Computed values

Within LDA, a Cu dopant on a Ni site in intermetallic RuCo2NiAl4 in C2 (substituted fraction x = 1/4) is found to have a density of states within about 0.4 eV of the Fermi level of 0.421 states/eV per atom, a net spin moment of the cell of 0.000 μB and a largest spin moment on one atom of 0.001 μB.

A Co dopant on an Ag site in silver manganese tin sulfide (Ag2MnSnS4) in I-42m (substituted fraction x = 1/8) was studied in r²SCAN, where its net spin moment of the cell equals 22.05 μB and its largest spin moment on one atom equals 4.319 μB.

Within BEEF-vdW, intermetallic NiFe in I4_1/amd is found to have a theoretical band gap of 0.00 eV.

the (010) SnNaF2Br surface in P2_1/m (8.1 Å thick) was studied in HSE06, where its electron affinity equals 1.92 eV.